With r2SCAN, we obtain for N substituting for B (3-fold site) in MgCrFe2B4 in Pmmm (1 in 16) (remark: doubtful: the cells may be in different spin or electronic states, so their differences needn't come from the stated change) a substitutional energy of 3.38 eV. Calculations on Cd substituting for Ga (Cd(Ga)) (site 1 of 7) in Ga7P3Sb4 in Cm (site fraction 1/21) with LDA (remark: doubtful: it includes the strain energy of another functional's geometry) yield a substitutional energy of 0.82 eV. With r2SCAN, we obtain for Ga substituting for Pb (Ga(Pb)) in PbMgKCs in Pm (site fraction 1/12) a substitutional energy of 1.30 eV. With r2SCAN+D3(BJ), we obtain for I substituting for Te in PtTe in R-3m (1 in 26) a substitutional energy of 0.34 eV. With r2SCAN+D3(BJ)-ATM, we obtain for Sb substituting for Se in GaPSe4 in P-42c (1 in 32) a substitutional energy of 1.49 eV. Calculations on Sn substituting for Ge (Sn(Ge)) (site 3 of 7) in Ge7S3SeTe3 in P1 (site fraction 1/14) with vdW-DF3-opt2 (remark: doubtful: it includes the strain energy of another functional's geometry) yield a substitutional energy of 0.00 eV. With PBEsol, we obtain for Fe substituting for Ni (8-fold site) in YbNi5 in P6/mmm (1 in 30) a substitutional energy of 0.18 eV. With SCAN+rVV10, we obtain for Pb substituting for In (Pb(In)) (site 2 of 2) in In3Y9N2 in P-3m1 (site fraction 1/6) (remark: doubtful: it includes the strain energy of another functional's geometry) a substitutional energy of -0.04 eV. With LDA, we obtain for Br substituting for Te (Br(Te)) (site 2 of 3) in Cd3Mg2Se2Te3 in Cm (site fraction 1/9) (remark: doubtful: it includes the strain energy of another functional's geometry) a substitutional energy of 0.16 eV. Calculations on Na substituting for Y in YB6 in Pm-3m (1 in 8) with PBEsol (remark: doubtful) yield a substitutional energy of 1.53 eV. With HSE06, we obtain for Mn substituting for Ga in zinc-blende GaN in F-43m (1 in 16) (remark: doubtful: it includes the strain energy of another functional's geometry) a substitutional energy of 2.11 eV. With PBEsol, we obtain for Ge substituting for Si (site 2 of 3) in Ca2Pt3PdSi4 in C222 (1 in 12) a substitutional energy of 0.48 eV. Calculations on Sb substituting for S (site 2 of 2) in CsScS2 in R3m (1 in 14) with r2SCAN+rVV10 yield a substitutional energy of 4.18 eV. Calculations on B substituting for C (site 4 of 8) in Ta4MoSi3C8 in P3m1 (1 in 24) with r2SCAN+D3(BJ) yield a substitutional energy of 0.32 eV. With N12, we obtain for Si substituting for Al (Si(Al)) in AlMg2NaS4 in I-42m (site fraction 1/8) (remark: doubtful: it includes the strain energy of another functional's geometry) a substitutional energy of 3.07 eV. Calculations on Ca substituting for La (15-fold site) in La2Zn5Sn in P21/m (1 in 8) with HSE06 (remark: doubtful: it includes the strain energy of another functional's geometry) yield a substitutional energy of 0.89 eV.